Calculated properties

| compound | system | method | remark | reaction energy per molecule (from the uncoated surface and the gas, negative if favourable) [eV] |
|---|---|---|---|---|
| clean wurtzite ZnO(101̄0) slab | ordered monolayer of the carboxylic acid C7HF5O2 (R-COOH → RCOO* + H*, R = pentafluorophenyl, H* on a surface anion), 2.98 molecules per nm², 1 per cell | optB88-vdW on rev-vdW-DF2 geometries | not checked against measurements | -3.06 |